Calculated properties

aniline adsorbed on α-cristobalite SiO2(101) with 4.9 Cl per nm², coverage 0.61 per nm², intact by r2SCAN+rVV10 => deformation energy of the substrate 0.03 eV, adsorbate deformation energy 0.00 eV, interaction term of the adsorption energy, with adsorbate and surface in their deformed geometries -0.45 eV, nonlocal dispersion contribution to the adsorption energy -0.28 eV